First-principles data

Crystal; Case; Theory; Remark; Largest local spin magnetic moment μ_spin [μ_B]
VSe2; atomically thin sheet, +1% uniaxial strain along the shortest lattice vector; HSEsol; "not the ground state; doubtful"; 1.481